formula; symmetry; system; experimental value; method; result
NbTaHfO7; P1; nonmagnetic calculation; -; r2SCAN+rVV10; "density 9.30 g/cm³; cohesive energy 7.44 eV/atom"
Pb3CdCa5; P63/mcm; -; -; r2SCAN meta-GGA; "density 5.71 g/cm³; energy above competing phases 36 meV/atom; cohesive energy 2.83 eV/atom; states at Fermi level 0.67 per eV per atom"
NaFeSe2O8; C2/m; -; -; r2SCAN+U; density 3.78 g/cm³
rock-salt PbSe; Fm-3m; -; density 8.269 g/cm³ (clausthalite, X-ray), cohesive energy 523 kJ/mol (heats of formation); r2SCAN meta-GGA; "density 8.06 g/cm³; energy above competing phases -370 meV/atom; cohesive energy 3.35 eV/atom"